BeCs2F4 [Pnma, #62] | r²SCAN | formation energy: -3.31 eV per atom
RbAu2SbSe4 [I222], 121Sb Mössbauer spectrum | r²SCAN+rVV10 | Sb isomer shift relative to InSb: 0.35 mm/s | antimony nuclear quadrupole coupling e²Qq: -0.56 mm/s | EFG tensor eigenvalue Vzz for Sb: 1.28 ×10²¹ V/m² | EFG asymmetry parameter η at the Sb site: 0.59
AgNbO7Se2 [Cmcm, #63] | r²SCAN+rVV10 | number of 4d electrons per silver atom in filled states: 9.9 | band center ε_4d − E_VBM of occupied Ag states: -1.46 eV | number of 4d electrons per niobium atom in filled states: 2.5 | band center ε_4d − E_VBM of occupied Nb states: -5.17 eV | number of 4p electrons per selenium atom in filled states: 2.0 | band center ε_4p − E_VBM of occupied Se states: -5.91 eV
CoGaPu [P-62m, #189] | r²SCAN | Fermi-level DOS projected onto Pu 6d orbitals (per eV per Pu atom): 0.44 | Fermi-level DOS projected onto Pu 5f orbitals (per eV per Pu atom): 1.52 | Fermi-level DOS projected onto Co 3d orbitals (per eV per Co atom): 0.79 | Fermi-level DOS projected onto Ga 4s orbitals (per eV per Ga atom): 0.025 | Fermi-level DOS projected onto Ga 4p orbitals (per eV per Ga atom): 0.29
SrCa3 [C2/m] | r²SCAN | average volume per atom: 46.3 A^3/atom
CuPrSn2 [Cmcm, #63] | r²SCAN (remark: 4f levels left out) | computed energy gap: 0.00 eV
AsN2PTi4 [P-6m2, #187] | r²SCAN | color coordinate L*: 79 | a* value: 0.00 | b*: 1 | chroma (C*ab): 1
Al2NaO12P3Rb2 [P21/c, #14] | HSE | computed energy gap: 6.65 eV
GaKSe3 [P1, #1] | r²SCAN+rVV10 | electron effective mass at 12° from the b axis: 0.85 mₑ | me* (24° from [001]): 1.3 mₑ | CB effective mass me* at 12° from the a* direction: 1.8 mₑ
Cr(NH3)4(OH)Cl2·2H2O [P-1] | r²SCAN+U+rVV10 shifted to the HSE06 gap | E_onset (direct absorption, α = 1/μm): 5.66 eV | computed optical absorption onset relative to Eg: 0.08 eV | E_onset (direct absorption, α = 10/μm): 7.14 eV | optical absorption coefficient for vertical transitions at a wavelength of 589 nm: 0.00 per μm | ideal solar cell efficiency η (thickness L = 0.5 μm, direct absorption): 0.0 %
B2Ca3Pt9Si [P-3m1, #164] | r²SCAN | absorptive part of the interband relative permittivity at 3 eV: 11 | absorptive part of the interband relative permittivity at 5 eV: 5.7
PtSn3V12 [Pmmm, #47] | r²SCAN | N(EF) with SOC: 0.97 per eV per atom